crystal, system, method, remark, result
film of monoclinic AlGa3N4 (010) [wurtzite (11-20)] on cubic Cu3VS4 (100), -, r2SCAN+rVV10 with HSE06 band edges, -, valence offset (film less substrate) -0.11 eV; conduction offset (film less substrate) 1.62 eV
film of WGe2 on α-Ga2O3 (0001), -, r2SCAN with HSE06 band edges, this method failed its lab check, electron barrier 1.54 eV; hole barrier 3.08 eV
R-3c AlF3(01-12) on Im-3m W(100), -, r2SCAN+rVV10, this method missed its lab check, static permittivity of the film along the normal 4.87
P4/nmm ThOTe(001) on P63/mmc AgCoO2(10-10), -, r2SCAN+rVV10 with HSE06 band edges, -, valence offset (film less substrate) 0.93 eV; conduction offset (film less substrate) -1.33 eV
B1 MgO (100)/tetragonal Sr4As2O (001), -, r2SCAN+rVV10, -, work of separation 0.58 J/m²; shortest distance across 2.62 Å; interface dipole -0.39 eV
amorphous Nb0.8Hf0.2O1.75N0.44 on GaN, -, r2SCAN with hybrid band edges, a learned potential made the glass, hole barrier 0.014 eV
hexagonal PdTe (10-10)/trirutile-type Bi2MgO6 (110) interface, -, r2SCAN+rVV10 with HSE06 band edges, this method failed a lab check: a barrier's change between two metals on one substrate, electron barrier -0.90 eV; hole barrier 1.96 eV
N_Si at the TiSi(101)/Si(001) interface, sheet concentration of 1.69×10¹⁴ atoms/cm², HSE06, another sort of site lies lower; a lone dopant may differ; an idealized interface; the same calculation in r2SCAN failed its lab check, "energy relative to the main interface site (in place of Si, in the interior of Si) 1.50 eV; energy relative to the main interface site (in place of Si, in the third atomic layer of Si) 0.61 eV; energy relative to the main interface site (in place of Si, in the first atomic layer of TiSi) 0.18 eV; energy relative to the main interface site (in place of Si, in the second atomic layer of TiSi) 0.00 eV; energy relative to the main interface site (as an interstitial, in the interface) -0.16 eV; energy relative to the main interface site (in place of Si, in the interior of TiSi) 0.45 eV"